Relaxed structures from a DFT study of these cases:
- C on O's site with added H near the interface of amorphous Al2O3 on amorphous InGa3Zn2O8
- C on O's site near the interface of amorphous Al2O3 on amorphous InGa3Zn2O8

They can include metastable forms and reference structures, such as a clean host or a free molecule. Learned potentials proposed many of the starting structures, and made any amorphous part.

A periodic cell (Al52CGa30HIn10O157Zn20, charge +3), relaxed in r2SCAN:
271
Lattice="11 0 0 0 11 0 0 0 25.3497" pbc="T T T"
O 7.867 9.35 0.21
O 0.308 9.885 0.336
Ga 8.334 4.004 0.392
In 2.526 3.861 0.527
Zn 7.529 0.267 0.648
O 5.546 7.2 0.62
Zn 3.63 0.593 0.663
Ga 9.591 9.079 0.937
Ga 5.525 5.24 0.977
Ga 3.453 7.345 1.035
O 5.854 3.15 1.221
O 3.68 5.457 1.2
O 8.997 5.523 1.198
O 1.531 7.715 1.205
In 0.027 6.194 1.251
O 3.042 2.203 1.689
O 8.967 2.823 1.656
Zn 10.915 2.845 1.744
O 3.31 10.035 1.741
O 0.38 0.976 1.828
Zn 1.453 9.664 1.954
O 6.252 0.315 2.14
O 8.987 10.54 2.132
O 0.831 4.443 2.307
O 9.887 7.794 2.333
Ga 6.018 2.042 2.636
O 6.001 5.503 2.806
Zn 8.336 6.405 2.811
O 3.953 7.776 2.831
O 7.257 7.972 3.087
Ga 10.278 0.341 3.193
Zn 8.681 3.575 3.372
Ga 5.638 7.265 3.419
In 7.288 9.995 3.424
Ga 2.813 1.955 3.469
Ga 3.868 9.82 3.472
O 0.382 9.807 3.64
O 4.634 2.515 3.881
Zn 4.764 4.542 3.897
O 0.961 6.703 3.876
O 7.233 2.374 4.005
Ga 10.713 8.052 3.971
Ga 1.274 4.803 4.071
O 2.872 0.295 4.155
O 9.95 1.84 4.31
O 8.733 5.196 4.313
Zn 2.793 7.126 4.375
O 5.449 9.736 4.395
O 1.738 2.931 4.562
O 3.116 5.198 4.723
O 8.644 10.637 4.924
O 3.007 8.88 5.101
Zn 1.627 10.282 5.163
Ga 8.272 1.455 5.285
O 5.249 7.201 5.253
Ga 5.501 2.405 5.567
O 5.896 4.239 5.627
O 9.991 7.939 5.63
Zn 10.721 2.877 5.813
O 0.499 4.687 5.814
Ga 4.718 8.866 6.009
O 6.639 1.108 6.212
In 7.797 4.968 6.175
Zn 4.812 5.808 6.436
In 2.43 3.874 6.52
O 8.719 2.861 6.552
Zn 10.692 6.284 6.588
O 4.039 2.474 6.735
In 9.001 9.466 6.652
O 0.493 10.298 6.676
O 4.556 10.453 7.022
O 6.984 9.058 7.174
O 0.941 2.458 7.4
O 9.105 5.75 7.51
O 1.24 7.063 7.476
Ga 6.334 10.773 7.562
Zn 1.504 0.59 7.682
O 3.592 5.128 7.793
O 6.282 5.856 7.781
Ga 0.756 8.758 7.758
O 4.215 8.031 7.865
O 8.632 0.177 8.058
Ga 4.391 1.932 8.438
In 8.026 2.228 8.493
O 10.003 8.871 8.484
Zn 2.792 6.771 8.665
Ga 3.83 9.789 8.666
O 6.107 1.296 8.753
In 6.158 7.774 8.819
O 3.104 0.737 8.859
O 1.98 9.518 8.859
Ga 5.238 4.876 9.023
Ga 0.326 2.755 9.145
Zn 8.797 5.212 9.301
O 9.61 3.271 9.503
O 7.055 4.063 9.512
O 5.575 9.807 9.504
O 0.17 0.895 9.625
O 4.427 3.293 9.695
Ga 9.553 10.904 9.686
O 1.567 3.96 9.783
Ga 9.433 7.946 9.987
O 4.869 6.331 10.112
O 7.705 7.336 10.144
Zn 1.812 0.03 10.279
O 10.032 6.284 10.422
Zn 6.312 0.303 10.547
O 8.236 1.025 10.549
H 7.096 3.935 10.491
O 2.108 6.91 10.587
Ga 2.975 3.315 10.831
O 9.893 9.536 10.947
In 0.731 5.43 11.155
O 3.001 9.842 11.201
O 2.391 1.686 11.457
In 9.202 2.58 11.672
Ga 2.241 8.317 11.787
Ga 4.354 6.196 11.869
O 0.027 3.581 12.026
Zn 7.69 6.411 11.967
O 5.374 0.903 12.129
O 8.027 4.3 12.065
O 3.426 4.538 12.145
Zn 3.639 0.188 12.425
Ga 1.091 1.54 12.802
O 5.936 6.022 12.785
Ga 10 9.257 12.788
O 10.292 1.099 12.851
O 3.564 7.571 12.882
O 8.433 8.19 12.857
O 0.707 8.421 12.936
O 0.669 5.757 13.269
O 2.021 0.078 13.522
Ga 6.332 1.152 13.639
O 7.915 2.135 13.716
Zn 4.272 3.927 13.766
Al 0.273 4.13 13.772
Al 7.996 4.101 13.837
O 1.446 2.82 14.007
Al 0.786 7.183 14.249
Ga 7.386 8.813 14.21
O 7.959 5.924 14.296
O 6.804 10.489 14.322
O 9.724 10.081 14.417
O 9.661 3.962 14.464
Ga 9.531 1.025 14.632
Al 6.117 6.09 14.597
Al 3.832 7.631 14.695
C 6.039 3.775 14.791
O 5.813 7.881 14.835
O 4.311 5.786 14.873
O 2.204 6.939 15.224
O 3.506 9.389 15.194
Al 2.208 10.615 15.183
O 5.363 1.183 15.285
O 10.431 7.534 15.31
O 3.237 3.554 15.599
Al 8.897 6.682 15.594
Al 1.528 2.631 15.811
O 0.835 4.414 15.788
Al 2.679 5.268 15.805
O 10.694 1.985 15.907
O 8.156 8.318 15.941
O 2.643 1.169 15.999
O 5.865 3.584 16.042
Al 10.079 9.206 15.984
O 0.806 9.88 16.012
Al 6.598 0.123 16.099
O 8.401 0.442 16.066
Al 4.277 2.251 16.183
Al 10.049 3.796 16.265
O 6.619 6.101 16.453
O 8.321 3.168 16.654
O 9.188 5.424 16.773
Al 6.299 7.886 16.764
Al 4.139 9.41 16.881
O 5.853 9.74 16.884
O 4.284 7.662 17.041
Al 7.46 4.663 17.068
Al 8.341 1.602 17.376
O 2.675 5.382 17.562
O 6.705 1.165 17.716
Al 1.241 9.72 17.748
O 2.971 10.351 17.685
O 1.62 2.652 17.77
O 4.262 1.992 17.931
O 10.269 9.213 17.972
O 10.428 3.612 18.12
Al 2.663 1.124 18.18
Al 3.021 7.017 18.169
O 1.558 8.046 18.176
Al 1.337 4.421 18.362
O 0.887 0.297 18.486
Al 0.005 1.942 18.545
O 6.77 8.047 18.463
O 9.436 1.049 18.578
O 0.285 5.836 18.58
O 7.663 4.911 18.808
Al 9.615 5.15 18.845
Al 10.895 7.535 18.919
Al 5.607 1.605 19.013
O 9.155 6.951 19.151
Al 7.443 6.679 19.303
Al 9.542 10.394 19.252
O 4.518 8.988 19.521
Al 6.264 9.516 19.476
O 3.533 6.585 19.787
O 5.478 0.145 19.939
O 7.965 10.069 19.922
O 2.87 0.906 19.953
O 1.898 4.174 20.103
O 0.413 1.937 20.25
O 6.285 2.756 20.261
O 6.045 6.221 20.299
Al 1.145 0.21 20.427
Al 3.773 10.42 20.474
O 9.871 4.802 20.587
Al 4.85 7.608 20.643
O 2.103 9.632 20.561
O 0.26 7.598 20.652
O 10.491 10.392 20.706
Al 6.105 4.53 20.818
Al 2.939 5.375 20.877
O 6.373 8.624 21.161
Al 1.271 2.973 21.302
O 4.372 4.446 21.437
Al 0.027 5.98 21.421
Al 1.78 8.162 21.564
Al 6.876 1.833 21.749
Al 7.702 9.65 21.674
O 1.763 6.169 21.918
O 3.631 8.057 21.916
O 8.535 2.377 22.102
Al 9.165 4.219 22.137
O 7.368 4.775 22.109
O 1.067 0.416 22.233
O 3.978 10.921 22.331
O 6.907 0.121 22.412
O 2.643 2.502 22.407
O 0.164 3.768 22.424
Al 10.696 10.239 22.537
O 9.117 9.129 22.641
O 9.839 6.044 22.749
Al 4.148 3.331 22.792
O 5.728 2.529 22.892
Al 2.552 0.774 23
O 0.853 8.846 23.043
O 5.141 6.321 23.294
Al 5.392 10.76 23.393
Al 6.726 5.731 23.476
Al 9.328 7.536 23.519
Al 4.28 7.801 23.508
Al 8.964 1.864 23.754
O 10.131 0.553 23.977
O 7.667 7.137 23.995
O 5.512 9.08 23.955
O 9.36 3.664 24.143
Al 0.153 3.934 24.151
O 4.133 3.454 24.534
O 2.963 7.993 24.645
O 2.192 0.473 24.673
O 5.169 0.784 24.819
O 7.576 1.837 24.84
Al 5.778 2.517 24.812
Al 1.133 8.41 24.793
O 6.74 4.638 24.909
O 1.021 5.171 24.993
O 10.337 7.725 24.971
Al 6.653 8.205 25.021
O 0.651 2.581 25.167
Al 0.525 0.718 25.3

A periodic cell (Al52CGa30HIn10O157Zn20, charge -1), relaxed in r2SCAN:
271
Lattice="11 0 0 0 11 0 0 0 25.3497" pbc="T T T"
Ga 8.365 3.881 0.228
O 7.859 9.356 0.247
O 0.304 9.889 0.295
In 2.525 3.869 0.433
Zn 7.551 0.328 0.702
Zn 3.638 0.61 0.695
O 5.608 7.162 0.748
Ga 9.592 9.071 0.926
Ga 5.539 5.21 1.002
Ga 3.446 7.313 1.047
O 5.785 3.169 1.217
O 3.68 5.436 1.166
O 8.944 5.44 1.151
In 10.974 6.171 1.239
O 1.512 7.697 1.214
O 8.98 2.786 1.602
O 3.006 2.243 1.666
Zn 10.918 2.855 1.678
O 3.318 10.024 1.736
O 0.37 0.977 1.774
Zn 1.457 9.657 1.919
O 8.987 10.535 2.129
O 6.253 0.325 2.165
O 0.771 4.45 2.304
O 9.849 7.771 2.319
Ga 5.987 2.064 2.636
Zn 8.284 6.329 2.77
O 3.92 7.742 2.846
O 5.971 5.463 2.851
Ga 10.291 0.348 3.156
O 7.258 7.915 3.151
Zn 8.682 3.558 3.303
Ga 2.789 1.966 3.447
Ga 5.611 7.235 3.445
In 7.28 9.952 3.408
Ga 3.853 9.763 3.479
O 0.373 9.797 3.598
O 4.603 2.504 3.887
O 0.927 6.707 3.896
O 7.232 2.388 3.957
Zn 4.733 4.548 3.978
Ga 10.678 8.047 3.96
O 2.886 0.288 4.105
Ga 1.226 4.786 4.061
O 9.908 1.798 4.271
O 8.679 5.149 4.301
O 5.449 9.634 4.37
O 1.681 2.896 4.534
Zn 2.765 7.099 4.452
O 3.038 5.163 4.681
O 8.583 10.602 4.932
O 3.017 8.872 5.108
Zn 1.645 10.292 5.122
Ga 8.2 1.423 5.245
O 5.173 7.096 5.276
Ga 5.388 2.36 5.611
O 9.925 7.93 5.607
O 5.832 4.18 5.686
Zn 10.652 2.817 5.789
O 0.406 4.64 5.77
Ga 4.78 8.795 6.047
O 6.553 1.057 6.151
In 7.748 4.888 6.186
O 8.675 2.777 6.519
In 2.312 3.849 6.545
Zn 4.752 5.771 6.593
Zn 10.635 6.248 6.578
In 8.87 9.39 6.647
O 0.481 10.322 6.586
O 3.92 2.416 6.744
O 4.506 10.406 7.003
O 6.835 8.982 7.081
O 0.857 2.359 7.332
O 1.207 7.088 7.334
O 9.082 5.651 7.486
Ga 0.739 8.777 7.63
Ga 6.294 10.736 7.565
Zn 1.519 0.535 7.682
O 3.391 5.119 7.748
O 6.235 5.81 7.854
O 4.189 7.967 7.914
O 8.443 0.074 8.059
O 10.025 8.929 8.441
Ga 4.323 1.941 8.464
In 7.933 2.212 8.486
Ga 3.8 9.743 8.645
O 6.018 1.261 8.717
Zn 2.684 6.712 8.656
O 1.947 9.526 8.761
O 3.079 0.706 8.904
In 6.112 7.704 8.951
Ga 0.248 2.627 9.095
Ga 5.527 4.752 9.285
Zn 8.731 5.168 9.336
O 0.09 0.764 9.545
O 9.567 3.147 9.484
O 7.152 3.904 9.49
O 5.558 9.766 9.463
O 1.474 3.84 9.643
O 4.373 3.288 9.723
Ga 9.461 10.81 9.68
O 7.923 7.27 9.902
Ga 9.666 7.865 9.919
O 4.999 6.228 10.247
O 10.225 6.178 10.238
Zn 1.711 10.898 10.281
Zn 6.23 0.263 10.514
O 1.955 6.979 10.48
O 8.156 0.924 10.555
Ga 2.843 3.225 10.757
O 9.92 9.465 10.974
In 0.847 5.321 11.2
O 2.919 9.736 11.225
O 2.212 1.593 11.411
In 8.987 2.653 11.582
Zn 7.952 6.617 11.838
Ga 2.287 8.152 11.845
O 5.14 0.932 11.974
O 10.933 3.368 11.986
O 2.682 4.465 12.055
O 8.473 4.77 12.12
Ga 4.998 6.374 12.123
O 6.271 7.739 12.109
H 6.106 4.207 12.318
Zn 3.438 0.171 12.404
Ga 0.9 1.612 12.764
O 3.589 7.404 12.945
Ga 10.047 9.239 12.869
O 10.091 1.115 12.984
O 0.719 8.314 13.019
C 5.651 4.758 13.142
O 8.645 8.068 13.071
O 7.605 2.504 13.245
Ga 6.243 1.33 13.328
O 0.361 5.65 13.314
O 1.8 0.085 13.49
Zn 3.827 4.14 13.562
Ga 6.909 8.593 13.595
Al 10.981 4.007 13.679
Al 7.92 4.279 13.718
O 6.755 10.472 13.87
O 1.21 2.816 14.111
Al 0.596 7.047 14.306
O 9.866 10.043 14.542
O 9.505 3.791 14.611
O 7.729 5.74 14.748
Ga 9.721 0.89 14.816
Al 3.699 7.532 14.76
O 5.853 7.666 14.926
Al 5.909 5.65 14.967
O 5.597 1.5 15.107
O 4.149 5.834 15.144
O 3.38 9.337 15.062
Al 2.022 10.53 15.124
O 2.04 6.856 15.235
Al 6.592 0.053 15.547
O 3.275 3.502 15.488
O 10.339 7.335 15.49
Al 1.566 2.58 15.864
Al 2.584 5.225 15.893
Al 8.715 6.646 15.931
O 8.221 0.545 15.981
O 2.417 1.006 16.013
O 10.686 1.895 16.115
Al 4.839 2.841 16.09
O 0.887 4.325 16.149
O 8.257 8.416 16.092
Al 10.025 9.033 16.062
O 0.769 9.728 16.107
O 5.976 4.207 16.208
Al 9.93 3.622 16.437
O 5.783 9.847 16.453
Al 6.534 8.184 16.7
Al 4.121 9.435 16.682
O 9.144 5.22 16.944
O 8.192 2.976 17.047
O 6.982 6.446 17.126
O 4.252 7.76 17.075
Al 7.388 4.571 17.27
Al 8.136 1.344 17.581
O 4.486 2.077 17.62
O 2.738 5.392 17.64
O 3.041 10.281 17.666
O 1.725 2.582 17.819
Al 1.302 9.684 17.808
Al 2.865 1.11 17.897
O 10.309 9.157 18.113
Al 1.296 4.4 18.244
Al 3.055 7.05 18.17
O 6.659 0.644 18.262
O 10.464 3.507 18.258
O 1.57 8.017 18.254
O 6.902 8.588 18.43
Al 0.086 1.84 18.528
O 1.024 0.238 18.62
O 9.493 0.866 18.576
O 0.249 5.793 18.602
Al 9.583 5.107 18.933
Al 7.385 6.911 18.911
O 7.603 4.859 19.045
Al 10.9 7.485 18.954
O 9.13 6.938 19.078
Al 5.298 1.636 19.178
Al 6.498 10.102 19.359
Al 9.579 10.267 19.37
O 3.594 1.007 19.631
O 4.863 9.405 19.717
O 3.6 6.86 19.817
O 1.987 4.292 20.045
O 6.114 2.978 20.111
O 6.101 6.516 20.094
O 8.071 10.052 20.224
O 0.598 1.92 20.27
Al 1.079 0.184 20.507
Al 6.295 4.769 20.494
O 5.903 0.536 20.59
O 2.236 9.804 20.605
O 9.88 4.76 20.668
O 0.315 7.558 20.681
Al 5.031 7.876 20.687
Al 3.904 10.549 20.666
Al 3.05 5.521 20.801
O 10.547 10.338 20.808
Al 1.42 3.087 21.223
O 4.485 4.632 21.373
Al 6.694 1.896 21.47
Al 0.15 5.873 21.514
Al 1.858 8.183 21.547
O 6.354 8.598 21.707
O 1.908 6.266 21.922
O 3.694 8.226 21.93
Al 7.725 9.58 21.905
O 8.374 2.362 21.985
O 7.304 4.903 22.034
O 2.789 2.478 22.244
Al 9.003 4.252 22.152
O 1.118 0.413 22.309
O 0.492 3.989 22.389
O 4.049 10.983 22.469
Al 10.741 10.181 22.622
Al 4.235 3.428 22.652
O 9.21 9.06 22.739
O 5.733 2.498 22.838
O 9.89 6.058 22.764
O 7.226 0.091 22.881
Al 2.599 0.854 23.055
O 0.937 8.838 23.059
O 5.093 6.384 23.446
Al 8.543 1.355 23.465
Al 6.666 5.758 23.461
Al 4.298 7.901 23.522
Al 5.493 10.79 23.528
Al 9.329 7.476 23.562
O 10.045 0.474 23.901
O 9.341 3.794 23.954
Al 0.109 3.966 24.072
O 7.667 7.1 24.073
O 5.447 9.146 24.198
O 4.108 3.486 24.419
O 2.191 0.551 24.712
O 2.97 7.99 24.676
Al 5.765 2.609 24.766
O 6.691 4.564 24.841
Al 1.152 8.376 24.799
O 5.194 0.868 24.894
O 7.598 1.927 24.865
O 0.988 5.162 25
O 10.354 7.701 24.997
O 0.579 2.588 25.084
Al 6.648 8.178 25.093
Al 0.477 0.742 25.245

A periodic cell (Al52CGa30HIn10O157Zn20, charge +3), relaxed in r2SCAN:
271
Lattice="11 0 0 0 11 0 0 0 25.3497" pbc="T T T"
O 7.835 9.355 0.188
O 0.254 9.856 0.327
Ga 8.265 4.044 0.375
O 5.435 7.158 0.407
In 2.476 3.842 0.565
Zn 7.521 0.263 0.676
Zn 3.586 0.57 0.66
Ga 9.544 9.059 0.933
Ga 5.478 5.244 0.968
Ga 3.387 7.329 1.01
O 5.887 3.182 1.217
O 3.635 5.446 1.194
O 8.931 5.556 1.175
O 1.476 7.698 1.188
In 10.981 6.179 1.305
O 8.922 2.864 1.63
O 3.026 2.179 1.687
O 3.263 10.011 1.723
O 0.33 0.941 1.814
Zn 10.863 2.802 1.757
Zn 1.407 9.65 1.938
O 8.947 10.537 2.108
O 6.223 0.331 2.156
O 0.791 4.394 2.306
O 9.842 7.792 2.339
Ga 6.031 2.067 2.636
O 5.985 5.557 2.767
Zn 8.268 6.417 2.812
O 3.933 7.763 2.785
O 7.194 8.009 2.967
Ga 10.23 0.314 3.206
Zn 8.679 3.626 3.36
Ga 5.608 7.308 3.449
Ga 3.839 9.797 3.446
In 7.259 10.008 3.438
Ga 2.838 1.951 3.477
O 0.355 9.789 3.625
O 0.919 6.671 3.808
O 4.644 2.546 3.86
Zn 4.785 4.584 3.905
O 7.25 2.413 3.983
Ga 10.69 8.03 3.974
O 2.891 0.284 4.15
Ga 1.263 4.768 4.061
O 9.961 1.871 4.264
O 8.71 5.239 4.314
Zn 2.758 7.093 4.32
O 5.417 9.647 4.37
O 1.746 2.906 4.561
O 3.092 5.185 4.643
O 8.692 10.665 4.853
O 2.951 8.849 5.055
Zn 1.605 10.291 5.126
Ga 8.3 1.49 5.262
O 5.209 7.167 5.256
Ga 5.531 2.439 5.541
O 5.931 4.264 5.609
O 10 7.935 5.643
Zn 10.723 2.863 5.814
O 0.5 4.674 5.799
Ga 4.62 8.815 6.008
O 6.64 1.078 6.097
In 7.837 4.98 6.223
O 8.732 2.872 6.53
In 2.449 3.845 6.496
Zn 4.831 5.777 6.487
Zn 10.726 6.271 6.615
In 9.094 9.538 6.628
O 0.492 10.28 6.646
O 4.087 2.451 6.712
O 4.56 10.427 6.991
O 7.087 9.109 7.191
O 0.982 2.389 7.337
Ga 6.343 10.784 7.432
O 1.261 7.065 7.499
O 9.168 5.732 7.553
Zn 1.589 0.533 7.672
O 3.557 5.096 7.729
O 6.346 5.91 7.751
O 4.223 8.028 7.819
Ga 0.8 8.761 7.751
O 8.792 0.261 7.942
Ga 4.486 1.945 8.419
In 8.065 2.236 8.53
O 10.056 8.937 8.524
Zn 2.866 6.711 8.621
O 6.166 1.201 8.708
Ga 3.872 9.793 8.674
In 6.204 7.801 8.777
O 2.016 9.605 8.79
O 3.181 0.777 8.865
Ga 0.393 2.705 9.072
Ga 5.574 4.835 9.123
Zn 8.885 5.106 9.344
O 7.214 3.994 9.435
O 9.719 3.194 9.537
O 0.24 0.873 9.626
O 5.544 9.716 9.557
Ga 9.654 10.809 9.567
O 4.55 3.313 9.663
O 1.613 3.927 9.704
O 4.923 6.324 10.03
Ga 9.529 7.913 10.005
O 7.76 7.44 10.161
Zn 1.889 0.128 10.298
O 10.16 6.251 10.353
Zn 6.415 0.18 10.535
O 8.329 0.892 10.483
O 2.216 6.946 10.586
Ga 3.061 3.334 10.722
O 9.945 9.515 10.96
In 0.858 5.389 11.114
O 2.976 9.885 11.201
H 7.546 4.076 11.296
O 2.555 1.738 11.482
In 9.402 2.329 11.629
Ga 4.21 6.298 11.744
Ga 2.172 8.39 11.775
O 8.285 4.149 11.935
O 3.236 4.671 11.992
Zn 7.422 6.937 12.013
O 0.18 3.478 12.069
O 5.557 0.609 12.19
Zn 3.763 0.132 12.441
O 5.824 6.146 12.652
Ga 1.243 1.636 12.816
Ga 9.975 9.451 12.816
O 10.513 0.946 12.863
O 3.482 7.655 12.879
O 0.666 8.526 12.938
O 8.31 8.455 12.931
O 0.735 5.816 13.225
O 2.187 0.206 13.596
O 8.13 1.972 13.594
O 5.346 3.07 13.555
Ga 6.359 1.243 13.71
Al 8.09 4.028 13.749
Zn 3.562 3.996 13.805
Al 0.378 4.191 13.753
O 1.692 2.961 14.035
C 6.144 3.986 13.997
O 7.889 5.898 14.173
Al 0.781 7.258 14.206
Ga 7.232 8.912 14.335
O 9.748 4.043 14.353
Al 5.917 5.898 14.502
O 9.692 10.135 14.529
O 6.693 10.584 14.591
Ga 9.516 1.049 14.655
Al 3.77 7.696 14.68
O 4.064 5.828 14.79
O 5.708 7.814 14.833
O 10.378 7.6 15.215
O 3.588 9.49 15.224
Al 2.243 10.655 15.23
O 2.114 7.118 15.306
Al 8.866 6.712 15.389
O 5.495 1.461 15.501
O 10.736 2.11 15.797
O 3.283 3.647 15.843
O 0.856 4.512 15.781
Al 1.513 2.751 15.894
Al 2.645 5.455 15.938
O 7.988 8.188 15.94
Al 10.177 9.224 16.009
O 0.875 9.87 16.045
O 2.575 1.225 16.123
O 8.436 0.649 16.169
Al 9.993 3.874 16.152
Al 6.664 0.304 16.312
Al 4.149 2.193 16.289
O 8.063 3.282 16.284
O 6.385 5.889 16.375
O 9.184 5.501 16.624
Al 6.234 7.682 16.708
Al 4.212 9.475 16.898
Al 7.555 4.784 16.994
O 4.322 7.715 17.037
O 5.89 9.904 17.173
Al 8.434 1.913 17.444
O 2.803 5.561 17.697
O 2.973 10.321 17.736
Al 1.242 9.67 17.812
O 6.798 1.399 17.865
O 1.497 2.79 17.875
O 10.283 9.181 17.927
O 4.201 1.979 18.037
O 9.875 3.348 18
Al 2.613 1.085 18.263
O 1.566 7.978 18.264
Al 3.232 7.23 18.429
O 6.745 7.878 18.389
O 0.886 0.326 18.469
Al 1.653 4.503 18.527
O 0.251 5.555 18.537
O 9.421 0.976 18.58
Al 10.921 1.944 18.59
O 7.698 4.87 18.738
Al 9.58 4.979 18.93
Al 10.954 7.32 18.939
Al 5.58 1.549 19.084
O 9.203 6.835 19.169
Al 9.473 10.328 19.184
Al 7.468 6.607 19.307
Al 6.167 9.411 19.267
O 4.406 8.749 19.47
O 7.883 9.974 19.799
O 5.344 10.993 19.841
O 2.803 0.851 20.026
O 3.548 6.504 20.012
O 0.366 1.958 20.285
O 6.229 2.698 20.345
O 1.961 4.19 20.265
O 6.072 6.118 20.283
Al 1.069 0.183 20.426
O 1.984 9.578 20.504
Al 3.699 10.285 20.481
O 9.846 4.671 20.652
O 0.336 7.342 20.663
O 10.415 10.352 20.666
Al 6.042 4.464 20.871
Al 4.899 7.497 20.857
Al 2.968 5.36 21.14
O 6.331 8.583 21.087
Al 1.276 2.923 21.36
O 4.372 4.358 21.573
Al 0.099 5.778 21.588
Al 1.733 8.124 21.59
Al 7.641 9.627 21.563
Al 6.886 1.822 21.799
O 3.563 8.259 21.929
O 8.529 2.373 22.137
O 0.994 0.372 22.226
Al 9.052 4.235 22.2
O 7.29 4.737 22.153
O 1.81 6.174 22.157
O 6.874 0.097 22.341
O 3.943 10.912 22.331
O 2.608 2.414 22.46
O 0.286 3.901 22.457
Al 10.608 10.205 22.511
O 9.042 9.105 22.579
O 9.764 6.004 22.763
Al 4.121 3.189 22.852
O 5.14 6.539 22.887
Al 2.489 0.685 23.001
O 5.71 2.436 22.951
O 0.761 8.819 23.024
Al 6.62 5.798 23.428
Al 5.372 10.807 23.376
Al 9.272 7.529 23.492
Al 4.226 7.916 23.506
Al 8.95 1.853 23.789
O 10.085 0.522 23.977
O 7.6 7.159 23.956
O 5.483 9.138 23.95
O 9.338 3.666 24.127
Al 0.13 3.939 24.189
O 4.109 3.436 24.57
O 2.896 7.993 24.628
O 2.141 0.416 24.674
O 5.139 0.771 24.848
O 7.551 1.825 24.849
Al 1.056 8.383 24.782
Al 5.756 2.493 24.85
O 6.657 4.69 24.855
O 0.976 5.167 25.048
O 10.27 7.708 24.954
Al 6.617 8.238 24.992
O 0.609 2.55 25.151
Al 0.478 0.683 25.302
